Crystal & Space group & Theory & Largest lasting moment of a d shell in the paramagnet [μB] & Largest instantaneous moment of a d shell [μB] & Mass enhancement of the quasiparticles \\
\hline
rock salt vanadium nitride & Fm$\bar{3}$m & PBEsol+DMFT & 0.415 & 1.774 & 1.572 \\